Within r²SCAN+rVV10, Ga2GeTe4 in P212121 is found to have a ρ_calc of 5.69 g/cm3 and an E_coh of 3.06 eV atom⁻¹.

KV2Te2 in I4/mmm was studied in r²SCAN+rVV10, where its ρ_calc equals 5.16 g/cm3, its decomposition energy ΔEd (compound minus competing phases) equals 133 meV atom⁻¹, its E_coh equals 3.75 eV atom⁻¹ and its density of states at the Fermi energy equals 0.30 per eV per atom.

Within r²SCAN, rhombohedral Zn3N2 in R-3m, rhombohedral is found to have a ρ_calc of 5.75 g/cm3 and an E_coh of 2.82 eV atom⁻¹. Experiment gives Zn3N2 (cubic, Ia-3) a density of 6.22 g/cm³ (298 K).

Within r²SCAN+rVV10, monoclinic Ga(CO3)F in P2_1/m, monoclinic is found to have a ρ_calc of 3.94 g/cm3, a decomposition energy ΔEd (compound minus competing phases) of 30 meV atom⁻¹ and an E_coh of 5.28 eV atom⁻¹.

tetragonal NbBi4 in P4/mcc, tetragonal was studied in r²SCAN+rVV10, where its ρ_calc equals 10.33 g/cm3, its E_coh equals 3.40 eV atom⁻¹ and its density of states at the Fermi energy equals 0.446 per eV per atom.

Within r²SCAN+rVV10, monoclinic Cu2P2O7 in P2_1/m, monoclinic is found to have a ρ_calc of 4.01 g/cm3 and an E_coh of 5.02 eV atom⁻¹. As measured, Cu2P2O7 (C2/c) has a density of 4.15 g/cm³.

FeSeF7 in P-3m1 was studied in r²SCAN+U+rVV10, where its ρ_calc equals 3.32 g/cm3 and its decomposition energy ΔEd (compound minus competing phases) equals 36 meV atom⁻¹.

V2MnH6 in I4/mmm was studied in r²SCAN, where its ρ_calc equals 4.46 g/cm3, its decomposition energy ΔEd (compound minus competing phases) equals -13 meV atom⁻¹, its E_coh equals 3.17 eV atom⁻¹ and its density of states at the Fermi energy equals 0.18 per eV per atom.

rhombohedral YFe2RuB2 in R-3m, rhombohedral was studied in r²SCAN, where its ρ_calc equals 7.37 g/cm3, its decomposition energy ΔEd (compound minus competing phases) equals 88 meV atom⁻¹, its E_coh equals 5.70 eV atom⁻¹ and its density of states at the Fermi energy equals 0.42 per eV per atom.

Within r²SCAN+rVV10, monoclinic Ag2GeRuS4 in P2/m, monoclinic (non-spin-polarized) is found to have a ρ_calc of 5.49 g/cm3 and an E_coh of 4.01 eV atom⁻¹.

Ca4SnO5 in P21/m was studied in r²SCAN, where its ρ_calc equals 3.94 g/cm3, its decomposition energy ΔEd (compound minus competing phases) equals 69 meV atom⁻¹ and its density of states at the Fermi energy equals 0.03 per eV per atom.

rhombohedral As in R-3m, rhombohedral was studied in r²SCAN+rVV10, where its ρ_calc equals 5.24 g/cm3, its decomposition energy ΔEd (compound minus competing phases) equals 7 meV atom⁻¹, its E_coh equals 3.05 eV atom⁻¹ and its density of states at the Fermi energy equals 0.12 per eV per atom. Measurements on As (trigonal, R-3m) find a density of 5.7 g/cm³ (298 K).

Within r²SCAN+U, rhombohedral CoTiO3 in R-3, rhombohedral is found to have a ρ_calc of 4.97 g/cm3 and a decomposition energy ΔEd (compound minus competing phases) of -1 meV atom⁻¹. In experiments on it, the density is 5 g/cm³ (rhombohedral, 298 K).

orthorhombic WAl2As4 in Pmn2_1, orthorhombic was studied in r²SCAN+rVV10, where its ρ_calc equals 6.02 g/cm3, its E_coh equals 4.33 eV atom⁻¹ and its density of states at the Fermi energy equals 0.015 per eV per atom.

Rh2WO7 in P21/c was studied in r²SCAN+rVV10, where its ρ_calc equals 7.77 g/cm3, its decomposition energy ΔEd (compound minus competing phases) equals 72 meV atom⁻¹, its E_coh equals 5.46 eV atom⁻¹ and its density of states at the Fermi energy equals 0.22 per eV per atom.

monoclinic Zr2MoO7 in P2_1/c, monoclinic was studied in r²SCAN+rVV10, where its ρ_calc equals 5.40 g/cm3, its decomposition energy ΔEd (compound minus competing phases) equals 16 meV atom⁻¹ and its E_coh equals 6.90 eV atom⁻¹.